Q: What does r²SCAN+U give for Sr2MnMoO6 (P21/c)?
A: The formation energy is -2.65 eV/atom.

Task: estimate the HSE06+D3 result for Cd$_{4}$Te$_{3}$Se (Pmm2, orthorhombic).
Answer: net spin moment 0.00 μB/atom

Q: What does r²SCAN give for the (201) surface of CaPd4Ge2 (P42/mnm)?
A: The work function φ is 4.08 eV.

Task: estimate the r²SCAN result for Sm2CuAs3O (Pnma).
Answer: bulk modulus B 91 GPa

Task: estimate the r²SCAN result for the (201) surface of NaCu3Sb2 (C2/m).
Answer: work function φ 3.95 eV

Q: What does GGA-PBEsol give for the eta-Zr$_{4}$Pd$_{2}$O(210) surface?
A: The surface energy σ is 1.99 J/m^2.

Task: estimate the HSE06 result for NaTbSe$_{4}$ (P4/nbm, tetragonal) (remark: 4f levels left out).
Answer: calculated smallest direct gap 2.27 eV and calculated E$_{g}$^SOC 1.13 eV

Q: What does r²SCAN give for ZrTaTc2 (Fm-3m)?
A: The rigidity modulus is 99 GPa and the modulus of elasticity is 258 GPa.

Task: estimate the r²SCAN result for Fe$_{3}$Zn (Fm$\bar{3}$m, cubic).
Answer: formation energy 0.04 eV/atom

Q: What does r²SCAN+rVV10 give for Zr$_{3}$Cu$_{3}$O (Fd$\bar{3}$m, cubic)?
A: The net spin moment is 0.00 μB/atom.

Q: What does r²SCAN give for NdBi$_{2}$O$_{4}$I (P4/mmm, tetragonal)?
A: The elongation of the Wulff shape is 1, the flatness of the equilibrium crystal shape is 2.12, the Wulff area fraction of the main facet family is 37 %, the mean surface energy of the equilibrium morphology is 0.46 J/m^2, the E$_{f}$ of a 5 nm nanoparticle is -1.961 eV/atom and the equilibrium morphology sphericity is 0.85.

Q: What does DD-r²SCANH with spin-orbit coupling give for bismuth disulfide (C2/m, monoclinic)?
A: The DD-r²SCANH E$_{g}$(min. direct) − E$_{g}$(fundamental) is 0.04 eV.